Simulation summary

Compound & Symmetry & System & Theory & Lowest photon energy hν with α ≥ 10 μm⁻¹ [eV] & 589 nm reflectivity [%] & Real refractive index (589 nm) & Optical constant k at λ = 589 nm & Real refractive index (193 nm) & Optical constant k at λ = 193 nm & measured \\
\hline
SeO2 & P42/mbc & -1.2% uniaxial strain along [100] & rev-vdW-DF2 & 3.756 & 16.28 & 2.353 & 0.000 & 1.504 & 1.401 & unstrained SeO2 (P42/mbc): refractive index = 1.76 (at 589 nm) \\
Ca5Bi2O2 & P4/mmm & +3.6% biaxial strain in the (001) plane, other dimensions held & evGW0@r2SCAN & 2.779 & 22.85 & 2.831 & 0.000 & 1.338 & 2.227 & - \\
tetragonal BiAsO$_{4}$ & I4$_{1}$/amd & - & hybrid DFT (HSE06) & 4.979 & 11.29 & 2.012 & 0.000 & 2.488 & 0.827 & BiAsO4 (tetrarooseveltite, scheelite type, I41/a): refractive index = 2.2 (at 589 nm, mean index) \\
K2NiF4-type Ba$_{2}$SnO$_{4}$ & - & - & DFT (LDA) & 3.966 & 14.39 & 2.223 & 0.000 & 2.319 & 1.048 & - \\
Te2O3F2 & P-1 & +3.6% uniaxial strain along [100] & rev-vdW-DF2 & 3.525 & 16.55 & 2.372 & 0.000 & 2.091 & 1.413 & - \\
2H-YCuO2 & P63/mmc & -4.5% biaxial strain in the (0001) plane, other dimensions held & DFT (r2SCAN) & 3.163 & 16.36 & 2.358 & 0.000 & 2.072 & 0.471 & - \\
rhombohedral ZnInAsSe & R3m & under biaxial strain of +4.5% in the (0001) plane & AK13 & 2.067 & 26.67 & 3.050 & 0.485 & 1.656 & 1.841 & - \\
monoclinic K$_{2}$TiBr$_{4}$I$_{2}$ & C2/m & at 6 GPa & MVS & 1.600 & 24.52 & 2.322 & 1.127 & 1.826 & 0.538 & - \\
tetragonal ZnTe & P4$_{2}$/mnm & shear strain of +4.5% between the [110] and [001] directions & DFT (r2SCAN) & 2.909 & 27.47 & 3.197 & 0.134 & 1.605 & 2.478 & unstrained ZnTe (F-43m): refractive index = 3.1 (single crystal, at 590 nm) \\
rhombohedral Ag$_{3}$HfF$_{7}$ & R3m & - & r2SCANh & 4.045 & 6.864 & 1.710 & 0.000 & 1.855 & 0.181 & - \\
rhombohedral RbIBr$_{6}$ & R$\bar{3}$m & - & HLE16 & 1.055 & 58.10 & 1.201 & 2.573 & 0.810 & 0.474 & - \\
cubic Ti$_{4}$Co$_{3}$IrP$_{4}$ & P$\bar{4}$3m & - & RS-DDH & 2.350 & 46.23 & 5.248 & 0.077 & 1.992 & 2.035 & - \\
YLuTa2N4O2 & Fmm2 & - & LC-ωPBE & 6.854 & 15.76 & 2.317 & 0.000 & 2.898 & 0.000 & - \\
monoclinic ordered In$_{2}$SSe$_{1.5}$Te$_{0.5}$ & Pm & at 4.5 GPa & HLE17 & 2.022 & 31.84 & 3.506 & 0.523 & 1.941 & 1.884 & - \\
Zn2PN3 & Cmce & - & DD-PBE0 & 4.565 & 16.70 & 2.382 & 0.000 & 2.813 & 0.924 & - \\
beta-AgGaO$_{2}$ & - & shear strain of +1.8% between the [001] and [010] directions & DFT (r2SCAN) & 3.269 & 13.11 & 2.098 & 0.249 & 1.936 & 0.703 & - \\